Computed values

Task: estimate the PW6B95-D3(BJ)//ωB97X-D3(BJ) result for the abstraction Ga(C$_2$H$_5$)$_3$(g) + CH$_3$(g) → Ga(CH$_3$CH)(C$_2$H$_5$)$_2$(g) + CH$_4$(g) (remark: the same calculation in ωB97M-V missed its lab check on activation energies).
Answer: activation enthalpy at 298 K (from separated reactants, doublet path) 27.5 kJ/mol

Q: What does r²SCAN give for the $\mathrm{Sr_{Hf}}$–$\mathrm{Sr_{Hf}}$ complex in HfZrO$_4$ (HZO) in #7 (polar orthorhombic phase, Hf and Zr in alternate (001) planes, charge -2, atom: Sr with 8 O at 2.34 to 3.07 Å, part of the defect)?
A: The Bader charge of Sr (ground state) is 1.60 e.

Task: estimate the r²SCAN+rVV10 result for the band of the antisymmetric Hf-N stretch of N bonded to two C and Hf (mixed with the rock of CH3 bonded to N; one mode per cell) at the reacting site after the step N-H* + Hf(NMe2)4 → N-Hf(NMe2)3* + HNMe2 on β-Si$_3$N$_4$(10-10) surface terminated with 4.5 NH$_2$ and 4.5 NH per nm² (cell covering 1.3 square nanometres) (remark: such values missed their lab check in r2SCAN+rVV10; the product may have lower forms; less sure, as it couples to atoms that were held).
Answer: harmonic wavenumber 516 cm-1 and harmonic wavenumber with D in place of H 449 cm-1

Q: What does LDA give for perovskite CaTiO3 with 1 Mg for Ti and 1 W for Ti in 8 formula units (lowest arrangement found, stress-free, space group P1, pseudocubic axes a ≤ b ≤ c, single domain at 0 K and fixed strain) (remark: the same calculation in r2SCAN+rVV10 missed its lab check; functionals disagree over twofold along one direction; the cell is polar, so this may be a frozen ferroelectric's response; r2SCAN+rVV10 overestimates undoped CaTiO3's permittivity)?
A: The lowest principal static permittivity is 105, the middle principal static permittivity is 139 and the highest principal static permittivity is 148.

Q: What does LC-ωPBE-D3(BJ)/SMD//B3LYP-D4 give for the cleavage of the Si–Si bond in the Si cluster model SiH(SiH$_3$)$_2$-SiH$_3$ by aqueous HF$_2$⁻ (+1 explicit H2O, [etchant] = 1 M, associative route) (remark: this method missed its lab check; with so few waters the separated reactants lie too high, so the etchant seems too reactive)?
A: The Gibbs energy of the reactant complex relative to the separated reactants (25 °C) is 36.3 kJ/mol, the Gibbs energy of the first transition state relative to the separated reactants (Si-F forms, 25 °C) is 79.0 kJ/mol, the Gibbs energy of the first intermediate relative to the separated reactants (adduct, 25 °C) is 75.9 kJ/mol, the Gibbs energy of the second intermediate relative to the separated reactants (with the bond broken and a new group on the center, 25 °C) is 117.5 kJ/mol and the Gibbs energy of the product complex relative to the separated reactants (25 °C) is -31.9 kJ/mol.

Q: What does HSE06 give for Bi on Ge's site next to In on Ge's site in diamond-cubic Ge in Fd-3m (in its lowest form at each charge)?
A: The change in formation energy at a hydrostatic volume change of -1.5% (charge 0) is 182 meV, the change in formation energy at a hydrostatic volume change of +1.5% (charge 0) is -176 meV, the change in formation energy at -2% biaxial strain in the (001) plane in the most favourable orientation (charge 0) is 312 meV, the change in formation energy at +2% biaxial strain in the (001) plane in the most favourable orientation (charge 0) is -309 meV, the change in formation energy at -1% strain under uniaxial stress along [110] in the most favourable orientation (charge 0) is 71 meV and the change in formation energy at +1% strain under uniaxial stress along [110] in the most favourable orientation (charge 0) is -80 meV.

Q: What does LAK on r²SCAN geometries give for an O atom (bonded to 1 In and 2 Ga; 2.41 Å from the defect) at an O vacancy (charge +2; the missing O was bonded to 2 In and 2 Ga; nearest metals Ga at 2.1 Å, In at 2.3 Å, Ga at 2.4 Å, In at 2.7 Å and Ga at 3.3 Å) in amorphous In-Ga-Zn oxide (In:Ga:Zn = 2:3:1) (remark: such values missed their lab check; a learned potential made the glass)?
A: The quadrupole coupling C_Q of ¹⁷O is 4.77 MHz.

Q: What does RPBE//rev-vdW-DF2 give for the reaction chd* → cyclo[CH2CHCHCHCHCH]* + H* on Ru(0001) precovered with 0.6 cymene per nm² (1.59 nm² cell, chd: 1,3-cyclohexadiene, cymene: p-cymene)?
A: The activation barrier from the adsorbed reactant is 0.06 eV.

Task: estimate the PBEsol on r²SCAN geometries result for a single interstitial Ru atom in a-WO$_3$ (+3 charge state, Fermi level at the middle of the gap, averaged over supercells using the most stable site in each) (remark: not checked against measurements; a learned potential made the glass; the glass settled further in some cells).
Answer: solution energy (against bulk Ru) -0.53 eV and solution energy (against a free Ru atom) -8.30 eV

Task: estimate the HSE06 result for an O atom (bonded to 1 H at 0.96 Å, 2 Hf at 2.21 to 2.37 Å and 1 Zr at 2.29 Å; bonded to the added H; 4.5 Å into the orthorhombic Hf0.5Zr0.5O2 from the interface) at interstitial H (charge +1; 3.9 Å into the orthorhombic Hf0.5Zr0.5O2 from the interface) in a stack of orthorhombic Hf0.5Zr0.5O2(100) on amorphous SiO2 (remark: one small model of the interface; the alloy is an ordered stand-in).
Answer: intrinsic-atomic-orbital (IAO) charge of O (ground state) -0.75 e

Task: estimate the rev-vdW-DF2 result for the elementary step RhCl(CO)$_2$(ads) + H(ads) → Rh(CO)$_2$(ads) + HCl(ads) on RhAl(110) (Al/Rh termination) precovered with 11.9 H atoms/nm² (1.01 nm² of surface per periodic cell) (remark: this method missed its lab check on clean surfaces' barriers).
Answer: activation barrier from the separately adsorbed reactants 1.26 eV

Q: What does harmonic transition-state theory on r²SCAN+rVV10//rev-vdW-DF2 give for the reaction H2* → 2 H* on Al/Ir-terminated IrAl(110) precovered with 3.9 Al per nm² (1.02 nm² cell) (remark: the same calculation in rev-vdW-DF2 missed its lab check on clean surfaces' barriers)?
A: The log10 of the forward rate constant in s⁻¹ (200 °C) is -1.8, the log10 of the forward rate constant in s⁻¹ (300 °C) is 0.2, the log10 of the forward rate constant in s⁻¹ (400 °C) is 1.6, the log10 of the backward rate constant in s⁻¹ (300 °C, per site at unit coverages) is -10.4 and the log10 of the reaction probability per collision from the gas (300 °C) is -11.6.